[MS0] Pb4SbAsBr2 (space group I-4m2), +3% biaxial strain in the (001) plane: strain energy E_s = 14.73 meV per atom, mean in-plane normal stress in the tension-positive convention = 2.370 GPa
[Stillinger-Weber (force field)] Hg3ZnSe4 (space group Amm2), +1% biaxial strain in the (100) plane: strain energy E_s = 1.500 meV per atom, mean in-plane normal stress in the tension-positive convention = 0.898 GPa
[r2SCAN] rhombohedral barium bismuthate (space group R-3, no. 148), +2.4% [0001]/[11-20] shear strain (remark: doubtful: the cells may differ in a second way, such as a distortion that only some of them made, so their differences needn't come from the stated change): strain energy E_s = 0.425 meV per atom
[SevenNet-0 (machine-learned potential)] Mn3AsCl2Br (space group Pm), -1.5% biaxial strain in the (010) plane: strain energy E_s = 1.180 meV per atom, mean in-plane normal stress in the tension-positive convention = -0.411 GPa
[PET-OMat-S+D3(BJ) (machine-learned potential)] In₂GaAlSb₂As₂ (space group Cm, no. 8), +1.6% [001] uniaxial strain: strain energy E_s = 1.500 meV per atom, σ_uniaxial (tensile > 0) = 1.068 GPa
[SevenNet-0 (machine-learned potential)] monoclinic copper germanium sulfide (space group Cc, no. 9), (100) biaxial strain, ε = -2%: strain energy E_s = 5.594 meV per atom, mean in-plane normal stress in the tension-positive convention = -2.381 GPa
[WC] FeCo3Al2 (space group P4/mmm), +1% uniaxial strain along [001], other dimensions held: strain energy E_s = 0.820 meV per atom, σ_uniaxial (tensile > 0) = 2.805 GPa
[r2SCAN] ZrSnSe₄ (zirconium tin selenide), free-standing 2D crystal, biaxially strained in plane by +1%: strain energy E_s = 1.795 meV per atom, average in-plane stress (tensile positive) = 0.727 N/m